formula	case	method	remark	ν$_{res}$, lowest resonant scattering frequency of phonons, sharp or broad, from phase shifts [THz]
4H-SiC	substitutional titanium impurity at the carbon site, 4H polytype, hexagonal C site, charge state +2, Ti relaxed off-center, resembling a vacancy-interstitial pair	HSE06 (partly with r2SCAN force constants) + T-matrix	not checked against measurements; the defect's scattering is probably a little low; a charged defect's resonance can depend on the cell's size; from a small supercell, whose images affect the defect strongly	4.9